With r²SCAN+rVV10, we obtain for a metal-ferroelectric-metal stack of (111)-oriented Pca2_1 Hf0.5Zr0.5O2 and Rh(111) electrodes at zero bias (6 cation planes thick, ordered alloy, fcc Rh strained to fit the film, abrupt single-domain model, polarization counted from cubic fluorite, with 1/2 O removed for each outermost cation at its top interface, polarized away from the top interface, planes counted from the interface that the polarization points away from) (remark: not checked against measurements) a mean cation Bader charge in cation plane 1 of 2.44 e, a mean cation Bader charge in cation plane 2 of 2.67 e, a mean cation Bader charge in cation plane 3 of 2.67 e, a mean cation Bader charge in cation plane 4 of 2.67 e, a mean cation Bader charge in cation plane 5 of 2.67 e and a mean cation Bader charge in cation plane 6 of 2.53 e.